DFT results

Calculations on a vacancy of Hf next to a vacancy of O in HfO2 in Pca21 (charge -3, spin 1/2, on the O site with 3 Hf at a mean 2.10 Å, about C1 symmetry, nucleus: Hf with 6 O at 2.01 to 2.24 Å, 3.5 Å from the atom with the most spin) with r²SCAN on HSE06 geometries (remark: hardly checked against measurements for such a metal; the electron may be partly the host's own; the orbital term is left out, and may be large; the isotropic part lacks core polarization) yield a ¹⁷⁷Hf isotropic hyperfine parameter a_iso of 151 MHz and a ¹⁷⁷Hf anisotropic hyperfine parameter b (A∥ = a + 2b) of 12.0 MHz.